Ca4Sb2Se in P-6m2, (11-20)-oriented surface, 7.4 Å slab | HSE | ionization energy: 3.9 eV